Formula; Space group; Case; Theory; Remark; Result
calcium titanium niobium oxide (Ca2TiNbO6); R3; -; r2SCAN meta-GGA; the magnetic order is undecided; net magnetic moment μ 0.10 μB/atom
Ca2HfSnN4; C2/m; -; r2SCAN+rVV10; -; "elastic shear modulus 118 GPa; E-modulus 288 GPa"
Ag1 Ge1 Te3 Tm1; P3m1; -; HSE06 hybrid DFT; 4f levels left out; "calculated direct gap Eg^dir 1.81 eV; calculated band gap in the presence of spin-orbit coupling 0.95 eV"
YInTeSe; R3m; temperature: 300; derived from AMSET without the carriers' screening of phonons (r2SCAN's bands fitted to HSE06's, with spin-orbit coupling), and from the phonons' Boltzmann equation (r2SCAN+rVV10); -; maximum figure of merit zT under electron doping at 300 K based on the computed lattice thermal conductivity 0.22